[r2SCAN+rVV10] hydroxylated α-cristobalite SiO2(101) (single silanols, 4.9 OH/nm²), band of the Si-O stretch of OH bonded to Si (mixed with the motion of the slab's own bonds; the higher in wavenumber of 2 such; one mode per cell) at the reacting site after the step O-H* + SiMe2(NMe2)2 → O-SiMe2(NMe2)* + HNMe2, 1.6 nm² cell (remark: not checked against measurements; the product may have lower forms): IR band intensity per simulation cell (electric field along the surface normal) = 79 km/mol
[rev-vdW-DF2] H-passivated Si(111) surface with one H bonded to each top-layer Si, band of the symmetric Hf-Cl stretch of Cl bonded to Hf (one mode per cell) at the reacting site after the step Si-H* + HfCl4 → Si-HfCl3* + HCl, 1.2 nm² cell (remark: not checked against measurements; the product may have lower forms): IR band intensity per simulation cell (electric field along the surface normal) = 11 km/mol
[PBEsol] β-Si3N4(0001) (NH2: 6.0 nm⁻², NH: 6.0 nm⁻²), band of the symmetric N-H stretch of NH2 bonded to Si (one mode per cell) at the reacting site before the step N-MoF5* + NH3 → N-MoF4(NH2)* + HF (earlier: MoF6 binds at N-H and loses F as HF; one surface proton had also moved), 1.5 nm² cell (remark: not checked against measurements; rough, from few k-points): IR band intensity per simulation cell (sum over both field directions parallel to the surface) = 140 km/mol
[r2SCAN+rVV10] hydroxylated α-Al2O3(0001) slab bearing 15.3 bridging OH per square nanometer of surface, band of the bend of OH bonded to two Al (the highest in wavenumber of 3 such; 5 modes per cell) at the reacting site before the step O-H* + MoCl5 → O-MoCl4* + HCl, 1.4 nm² cell (remark: not checked against measurements): IR band intensity per simulation cell (electric field along the surface normal) = 62 km/mol